DFT results

* AlTe in Fm-3m, on the lattice of GaTe: HSE06 DOS within ~0.2 eV of E$_F$ 0.434 states/eV per atom, Fermi velocity averaged over the Fermi surface 9.852 10⁵ m/s
* Mo$_3$RuC$_2$N$_2$ in P-3m1: r2SCAN DOS within ~0.2 eV of E$_F$ 0.349 states/eV per atom
* Al$_5$Ru$_3$ in Amm2, on the lattice of Ag3Al5: PBEsol DOS within ~0.2 eV of E$_F$ 0.769 states/eV per atom
* InRh$_2$Fe in P4/mmm, -4.5% uniaxial strain along [100]: HSE06 DOS within ~0.2 eV of E$_F$ 0.217 states/eV per atom, spin polarisation in the vicinity of the Fermi level 24.17 %, largest on-site spin moment 3.733 μB, strain-induced change in total energy 22.22 meV atom⁻¹, uniaxial stress (tension positive) -10.36 GPa
* MoN in P6$_3$/mmc, +2.4% biaxial strain in the (11-20) plane: HSE06 DOS within ~0.2 eV of E$_F$ 0.297 states/eV per atom, strain-induced change in total energy 29.18 meV atom⁻¹, mean in-plane stress σ$_∥$ (positive = tensile) 18.90 GPa
* Ir3Zn in I4/mmm: HISS+SOC DOS within ~0.2 eV of E$_F$ 0.420 states/eV per atom, Fermi velocity averaged over the Fermi surface 5.221 10⁵ m/s
* AgSrGe$_3$ in I4mm: r2SCAN DOS within ~0.2 eV of E$_F$ 0.242 states/eV per atom, direction-averaged ω$_p$ 5.131 eV, free-carrier plasma energy in the ab plane 6.137 eV, Drude ħω_p (c-axis component) 1.911 eV, ⟨ρλ⟩ (orientational average) 20.57 10⁻¹⁶ Ω m², in-plane ρλ product 14.74 10⁻¹⁶ Ω m²
* L12-ordered Pd$_3$Co: r2SCAN (remark: doubtful) DOS within ~0.2 eV of E$_F$ 1.270 states/eV per atom, Fermi velocity averaged over the Fermi surface 2.698 10⁵ m/s, spin polarisation in the vicinity of the Fermi level -63.94 %
* PdNb$_2$Si$_2$ in Immm: HSE12s DOS within ~0.2 eV of E$_F$ 0.229 states/eV per atom
* BiKCsF$_6$ in P3m1: PBEsol DOS within ~0.2 eV of E$_F$ 0.519 states/eV per atom
* CoMgGe in P4/nmm, +1.5% biaxial strain in the (001) plane, other dimensions held: HISS DOS within ~0.2 eV of E$_F$ 0.283 states/eV per atom, strain-induced change in total energy 5.220 meV atom⁻¹, mean in-plane stress σ$_∥$ (positive = tensile) 3.594 GPa
* Sn$_2$Te$_3$ in R-3m: HSE06 DOS within ~0.2 eV of E$_F$ 0.490 states/eV per atom
* MgPdYGe$_2$ in I-4m2: r2SCAN+SOC DOS within ~0.2 eV of E$_F$ 0.213 states/eV per atom
* Si$_2$CGe in Fmm2, -0.8% uniaxial strain along [001]: r2SCAN DOS within ~0.2 eV of E$_F$ 0.033 states/eV per atom, strain-induced change in total energy 0.567 meV atom⁻¹, uniaxial stress (tension positive) -1.431 GPa
* AlGa$_3$N$_3$As in P3m1: HSE06 DOS within ~0.2 eV of E$_F$ 0.058 states/eV per atom
* MoVC in P31m: HSE06 DOS within ~0.2 eV of E$_F$ 0.427 states/eV per atom
* SnBa$_2$SbO$_6$ in Fm-3m: OFR2 DOS within ~0.2 eV of E$_F$ 0.084 states/eV per atom
* TaRh5 in P-62m: r2SCAN DOS within ~0.2 eV of E$_F$ 1.174 states/eV per atom, direction-averaged ω$_p$ 4.405 eV, free-carrier plasma energy in the ab plane 4.039 eV, Drude ħω_p (c-axis component) 5.058 eV, ⟨ρλ⟩ (orientational average) 8.294 10⁻¹⁶ Ω m², in-plane ρλ product 10.58 10⁻¹⁶ Ω m²
* TaGaAs in P4/nmm: LDA DOS within ~0.2 eV of E$_F$ 0.372 states/eV per atom
* cubic V$_2$Hf, on the lattice of TaV2: r2SCAN DOS within ~0.2 eV of E$_F$ 1.881 states/eV per atom
* YFe2Si2 in I4/mmm: HSEsol DOS within ~0.2 eV of E$_F$ 0.441 states/eV per atom
* Eu4CdSTe4 in R3m: r2SCAN DOS within ~0.2 eV of E$_F$ 1.158 states/eV per atom, spin polarisation in the vicinity of the Fermi level 99.92 %, largest on-site spin moment 6.934 μB
* Co$_2$BaGe$_2$ in I4/mmm: PBEsol+U DOS within ~0.2 eV of E$_F$ 0.404 states/eV per atom
* L12 TiPt$_3$ in Pm-3m: LAK (remark: doubtful) DOS within ~0.2 eV of E$_F$ 0.373 states/eV per atom